Computed values

r2SCAN+U run on MgCr2O4 [Fd-3m], temperature: 600 finished: share of the heat-carrying phonons' scattering that is by four-phonon collisions at 600 K by the Boltzmann equation in r2SCAN+U = 7.0 %, free path beyond which half of the heat is carried at 600 K by the Boltzmann equation in r2SCAN+U = 88.4 nm
r2SCAN+U run on Cr2Ga3La3O12 [No. 230], temperature: 600 finished: share of the heat-carrying phonons' scattering that is by four-phonon collisions at 600 K by the Boltzmann equation in r2SCAN+U = 5.0 %